Simulation summary

We ran hybrid DFT (HSE06) on RbC3O3 [C2/m] and found that its calculated largest Eg near the Fermi energy is 2.479 eV and its calculated highest occupied to lowest unoccupied eigenvalue gap is 1.800 eV.
When As2Ba4O(100) [I4mm, No. 107] (12.6 Å thick) is calculated with N12-SX, the ionisation energy is 2.16 eV.
We ran DFT (PBEsol) on the (11-20) surface of MnIr3 [P-6m2] (8.0 Å film) (remark: doubtful) and found that its surface energy per unit area is 3.38 J m-2.
We ran DFT (PBEsol) on the (110) surface plane of SrCaAuAg intermetallic [F-43m, No. 216] (7.9 Å thick) and found that its work function Φ is 2.77 eV.
We ran DFT (r2SCAN) on the (11-20) surface plane of SrMgPd4Sn2 intermetallic [R-3m, No. 166] (6.8 Å thick) and found that its surface energy per unit area is 0.96 J m-2.
We ran PET-OMat-S (machine-learned potential) on a V_Ta[0] center (site 6 of 7) in tantalum niobium nitride (Ta7NbN4) [P3m1, No. 156] (48-atom cell, chemical potentials of the pure elements) and found that its defect formation enthalpy ΔHf is 1.86 eV.
We ran DFT (PBEsol) on Mo substituting for Ge in FeGe2 [I4/mcm] (1 in 16) and found that its D(E) averaged from about 0.4 eV below to about 0.4 eV above EF is 0.636 states/eV per atom, its spin polarisation of the electronic states near the Fermi level is -25.00 %, its net magnetic moment of the simulation cell (spin only) is 7.657 Bohr magnetons and its maximum spin magnetic moment on a single atom is 1.311 Bohr magnetons.
We ran DFT (r2SCAN) on a V_Cu[0] center in BaSr2Cu intermetallic [R3m, No. 160] (28-atom simulation cell) and found that its mean radial displacement of the defect's first coordination shell (positive outward) is 0.040 Å and its largest host-atom relaxation distance is 0.044 Å.
We ran DFT (r2SCAN) on ScZn2 intermetallic [P6/mmm, No. 191] and found that its length of lattice vector a is 4.307 Å and its unit-cell parameter c is 3.193 Å.
When HfNi2Si2 [I4/mmm] is calculated with DFT-LDA, the D(E) averaged from about 0.4 eV below to about 0.4 eV above EF is 0.535 states/eV per atom.
We ran DFT (PBEsol) on an Y_Yb center in YbPdPb intermetallic [P-62m, No. 189] (1 out of 9) and found that its ΔE_sub is -0.31 eV.
When AgCuP6Si4 [Cm, No. 8] is calculated with DFT (PBEsol), the cell volume per atom is 18.4 Å3/atom.
When strontium indium gold nitride (Sr4InAu3N4) [I4mm, No. 107] is calculated with rMS-RPBEl, the calculated energy gap is 0.00 eV.
When a Ni_Fe center in vanadium iron fluoride (VFeF6) [R-3, No. 148] (1 out of 4) is calculated with DFT (r2SCAN), the length of lattice vector a is 5.060 Å, the unit-cell parameter c is 13.38 Å, the average distance from the dopant site to its 6 nearest neighbors is 1.993 Å and the volumetric strain based on volume per atom is -1.552 %.
We ran DFT (r2SCAN) on La4PPdSe2 [P2/m, No. 10] and found that its ρ_calc is 6.228 g/cm3, its mean distance to the closest neighbouring atom is 3.010 Å, its length of lattice vector a is 7.469 Å, its cell length b is 4.272 Å, its unit-cell parameter c is 7.501 Å and its conventional unit-cell parameter β is 108.6 deg.
When Ta3W2Mo intermetallic [P2/m, No. 10] is calculated with optB88-vdW, the D(E) averaged from about 0.2 eV below to about 0.2 eV above EF is 0.713 states/eV per atom.
When a W_Mo center (8-fold site) in a sheet of MoSTe (1 out of 12) is calculated with hybrid DFT (HSE06), the ionisation energy is 5.54 eV.
We ran SevenNet-0 (machine-learned potential) on a Xe_i[0] center in lanthanum copper fluoride (LaCu2F8) [I422, No. 97] (33-atom cell, chemical potentials of the pure elements) (remark: doubtful) and found that its defect formation enthalpy ΔHf is 1.34 eV.
When a Cd_Ga center (4-fold site) in lanthanum palladium gallium silicide (La2Pd4Ga3Si) [C222, No. 21] (1 out of 9) is calculated with r²SCAN+D3(BJ) (remark: doubtful: it includes the strain energy of another functional's geometry), the ΔE_sub is 0.87 eV.
We ran OFR2 on a neutral Zr-on-Hf antisite in HfZrAuAg [P4mm] (32-atom cell, from the pure elements) (remark: doubtful: it includes the strain energy of another functional's geometry) and found that its defect formation enthalpy ΔHf is -0.02 eV.
When CdNa2STe [P3m1, No. 156] is calculated with DFT (r2SCAN), the electron effective mass is 0.16 m_e.
When a V_In[0] center in ScPd2In2 intermetallic [P-3m1, No. 164] (30-atom simulation cell) is calculated with DFT (r2SCAN), the mean radial displacement of the defect's first coordination shell (positive outward) is -0.047 Å and the largest host-atom relaxation distance is 0.178 Å.
When MnRhCoSi [F-43m] is calculated with MACE-MPA-0 (machine-learned potential), the lowest optical phonon frequency at Γ (imaginary shown as negative) is 191.6 cm-1.
When a Fe_Co center (site 4 of 4) in IrCo intermetallic [R3m, No. 160] (dopant: Fe, 25%) is calculated with DFT (PBEsol) (remark: not the ground state), the D(E) averaged from about 0.4 eV below to about 0.4 eV above EF is 1.250 states/eV per atom, the spin polarisation of the electronic states near the Fermi level is -13.77 %, the net magnetic moment of the simulation cell (spin only) is 6.984 Bohr magnetons and the maximum spin magnetic moment on a single atom is 2.123 Bohr magnetons.
When the (110) surface plane of rubidium aluminate (RbAlO2) [I-42d, No. 122] (7.9 Å thick) is calculated with r²SCAN+D3(BJ)-ATM, the calculated smallest direct gap is 3.544 eV.
We ran DFT (r2SCAN) on a P_O center (site 2 of 2) in B2K3O6Y [Pnnm, No. 58] (1 out of 24) and found that its net magnetic moment of the simulation cell (spin only) is 1 Bohr magnetons and its maximum spin magnetic moment on a single atom is 0.295 Bohr magnetons.
We ran MS0 on a two-dimensional (2D) nanosheet of In2S3Si [P-1, No. 2] (1-layer) and found that its ionisation energy is 5.22 eV.
When hafnium zirconium selenide (HfZr3Se8) [P1, No. 1] is calculated with WC, the cell volume per atom is 22.5 Å3/atom.
We ran r²SCAN+rVV10 on the (11-20) surface plane of Ru3Ir2Ni intermetallic [P3m1, No. 156] (6.7 Å thick) (remark: doubtful: it includes the strain energy of another functional's geometry) and found that its surface energy per unit area is 3.67 J m-2.
When Sn substituting for Zn in Sc2ZnAl3 [P63/mmc] (1 in 6) is calculated with r²SCAN+D3(BJ), the D(E) averaged from about 0.4 eV below to about 0.4 eV above EF is 0.605 states/eV per atom.
When MnIrCoPb intermetallic [Imm2, No. 44] is calculated with MACE-MPA-0 (machine-learned potential), the cell volume per atom is 15.7 Å3/atom.
When a neutral Hg vacancy in CdHgGeSe4 [I-4] (35-atom cell, from the pure elements) is calculated with AM05 (remark: doubtful: it includes the strain energy of another functional's geometry), the defect formation enthalpy ΔHf is 2.47 eV.